Calculated properties

We ran HSE06 on a P atom occupying an O lattice site (PO) (site 1 of 3) in LaMoO₄F in C2/m, no. 12 (1 of 16 replaced) and found that its calculated E_LUMO − E_HOMO is 1.607 eV, its total magnetization of the cell is 1 μ_B and its largest local spin magnetic moment μ_spin is 0.350 μ_B.